Calculated properties

Within one-shot HSE06 on r²SCAN+rVV10 orbitals and geometries, a free-standing HfO<sub>2</sub> slab (parent phase: non-polar orthorhombic Pbcn, orientation: (101), cation layers: 12) (clean slab, indexed to a 4.9 × 5.7 × 5.2 Å bulk cell) (remark: not checked against measurements; the k-mesh can miss a band edge) is found to have an E<sub>ea</sub> relative to the bulk conduction-band edge (mean of both sides) of 1.41 eV.
Within r²SCAN+rVV10, a substrate-free (001) film of beta-Ga<sub>2</sub>O<sub>3</sub> (C2/m) made up of 6 cationic layers (indexed using lattice parameters 12.2, 3.0 and 5.8 Å, 2×1 simulation cell, 2 HCl per 37 Å² added to each of the two surfaces) (remark: not checked against measurements; sensitive to the arrangement of H; the k-mesh can miss a band edge) is found to have an E<sub>ea</sub> relative to the bulk conduction-band edge (mean of both sides) of 5.17 eV.
Within r²SCAN+rVV10, a (111) slab in vacuum with 5 cation layers cleaved from bulk cubic ZrO<sub>2</sub> (space group P-43m) (at -1.5% biaxial strain, bare, held to its symmetry) (remark: not checked against measurements; keeps its phase only while its symmetry is held; the k-mesh can miss a band edge) is found to have an electron affinity from the bulk CBM at the positive polar surface of 3.05 eV and a χ (bulk CBM, P⁻ surface) of 3.13 eV.
Within r²SCAN+rVV10, a free-standing (001) slab of tetragonal (P42/nmc) Hf<sub>0.5</sub>Zr<sub>0.5</sub>O<sub>2</sub> with 6 cation layers (bare 2×1 slab, Hf and Zr on alternating cation planes, indices based on a 3.6 × 3.6 × 5.2 Å unit cell) (remark: not checked against measurements; it may have no barrier to the lower form; only metastable; the k-mesh can miss a band edge) is found to have an E<sub>ea</sub> relative to the bulk conduction-band edge (mean of both sides) of 3.41 eV.
a free-standing slab model of the anatase (I41/amd) TiO<sub>2</sub> (100) surface containing 8 cation layers (2×1 cell, with 2 × (O replaced by 2 F) on each face per 72 Å² cell) was studied in one-shot HSE06 on r²SCAN+rVV10 orbitals and geometries (remark: not checked against measurements; one-shot gaps come out too wide in this compound; the k-mesh can miss a band edge), where its E<sub>ea</sub> relative to the bulk conduction-band edge (mean of both sides) equals 5.32 eV.
a (10-10)-cut slab of B4 (wurtzite, P63mc) AlN with 6 cationic layers and vacuum on both sides (2×1 lateral supercell (A = 31 Å²), top and bottom surfaces each carrying 3 H<sub>2</sub>O) was studied in one-shot HSE06 on r²SCAN+rVV10 orbitals and geometries (remark: not checked against measurements; some molecules are loosely bound and turn easily; sensitive to the arrangement of H; the k-mesh can miss a band edge), where its E<sub>ea</sub> relative to the bulk conduction-band edge (mean of both sides) equals 1.42 eV.
c-CeO<sub>2</sub>(111) (fluorite, Fm-3m, free-standing slab, 2 cation layers) (unpassivated) was studied in r²SCAN+rVV10 (remark: not checked against measurements; the k-mesh can miss a band edge), where its E<sub>ea</sub> relative to the bulk conduction-band edge (mean of both sides) equals 4.47 eV.
Within r²SCAN+rVV10, a free-standing (100) film of 6 cation layers cut from rock salt (Fm-3m) GaN (bare) (remark: not checked against measurements; the k-mesh can miss a band edge) is found to have an E<sub>ea</sub> relative to the bulk conduction-band edge (mean of both sides) of 3.77 eV.